compound & case & functional & remark & result \\
\hline
low-density a-InGaZnO$_4$ (ρ = 5.53 g/cm³) & In atom (neighbours O at 2.09, 2.13, 2.16, 2.23, 2.26 and 2.51 Å; nearest metal Ga at 3.12 Å; 3.73 Å from the defect) at an O vacancy holding one H (charge 0; as H on metal; the missing O was bonded to 1 In, 1 Ga and 1 Zn; nearest metals Ga at 1.7 Å, Zn at 2.2 Å, In at 2.6 Å, Zn at 3.1 Å and Zn at 3.5 Å) & DFT-r2SCAN & not checked against measurements; a learned potential made the glass; this method's Ga and In couplings were 30 to 70% too small in two measured radicals; the isotropic part lacks core polarization; this form is never the stable one in HSE06 & isotropic ¹¹⁵In hyperfine coupling 54.9 MHz; principal ¹¹⁵In hyperfine value (smallest in size) 54.1 MHz; principal ¹¹⁵In hyperfine value (middle in size) 54.4 MHz; principal ¹¹⁵In hyperfine value (largest in size) 56.3 MHz \\
HCHO_ad on N-term. ε-TaN(10$\bar{1}$1) & - & detailed balance with unit sticking on rev-vdW-DF2 & this method missed its lab check on binding energies & log10 of the desorption rate constant in s⁻¹ (200 °C) -15.8; log10 of the desorption rate constant in s⁻¹ (300 °C) -10.1; log10 of the desorption rate constant in s⁻¹ (400 °C) -6.0 \\
the gas-phase ligand exchange TaH2F3 + BH3 → TaH3F2 + BH2F & - & collision-limit rate theory on ωB97M-V//ωB97X-D3(BJ) & not checked against measurements; no saddle was found, and the real rate may be far lower; the pair may be trapped as a complex & log10 of an upper bound on the rate constant in cm³ molecule⁻¹ s⁻¹ (100 °C, high-pressure limit) -11.1; log10 of an upper bound on the rate constant in cm³ molecule⁻¹ s⁻¹ (200 °C, high-pressure limit) -10.5; log10 of an upper bound on the rate constant in cm³ molecule⁻¹ s⁻¹ (300 °C, high-pressure limit) -10.2; log10 of an upper bound on the rate constant in cm³ molecule⁻¹ s⁻¹ (400 °C, high-pressure limit) -9.9 \\
wet-etch step in which HCl in water breaks the In-N bond of the InN cluster model In(NH$_2$)$_2$(NH$_3$)-NHIn(NH$_2$)$_2$(NH$_3$) & explicit solvation by 3 extra waters, 1 molar etchant in preassociated form, bond from metal to entering group formed first & ωB97M-V/SMD//B3LYP-D4 & this method missed its lab check; the change with temperature is unreliable; the metal has fewer neighbors than in many solids, so may react far more easily than its film; the metal may hold too few waters; ωB97M-V's barriers on metals are below measured ones; forms with a further bridge, which can be much lower, were left out & Gibbs energy barrier at 80 °C (largest rise from the reactants or any minimum reached first) 65.1 kJ/mol; log10 of the Eyring rate per bond in s⁻¹ (80 °C, 1 mol/L of preassociated etchant) 3.2 \\
Ti(CH3CH(CH2)O)(CH3CH(CH3)O)3 adsorbed on Si/Ti-terminated C54-TiSi2(131) (axes a < b < c) & - & rev-vdW-DF2 & - & net Bader charge on the adsorbate -1.46 e; work function change on adsorption (one adsorbate per 1.84 nm²) -0.91 eV; highest harmonic wavenumber of the adsorbate 3021 cm-1 \\
the reaction SiH4* → SiH3* + H* on Co/Si-terminated CoSi(100) precovered with 0.6 iPr-dad per nm² & 1.56 nm² cell, iPr-dad: 1,4-diisopropyl-1,4-diazabutadiene & r2SCAN+rVV10//rev-vdW-DF2 & the same calculation in rev-vdW-DF2 missed its lab check on clean surfaces' barriers; the saddle has no imaginary mode on a rigid slab; the energy of spin polarization is rev-vdW-DF2's; the saddle is mainly another motion than the bond's breaking; the slab's lower magnetic state isn't used & energy of the transition state relative to the gas-phase reactant -1.28 eV \\
clean (2×2) adatom-reconstructed Si(111) surface, with rest atoms, after uptake of 15.6 Cl atoms/nm² & reaction Cl(g) → Cl(surface), simulation cell with a 1.53 nm² cross-section parallel to the surface & HSE06//r2SCAN+rVV10 & r2SCAN+rVV10 missed its lab check on metals; a rebuilt layer, which a real surface needn't reach & mean reaction energy (from zero up to this coverage) -3.15 eV \\
α-cristobalite SiO2(101) with 4.9 single silanols per nm² & etch step (*O)SiF3 + HF(g) + NH3(g) → *OH + NH3(g) + SiF4(g) (HF breaking the last Si-O back bond, with NH3 as the proton's relay), 1.63 nm² cell & r2SCAN+rVV10 & this method missed its lab check on barriers; a barrierless path may exist; a higher saddle may lie on the way; a lower path may exist; the saddle covers only a later part of the step; the saddle covers only part of the step & reverse barrier (from an intermediate) 0.42 eV \\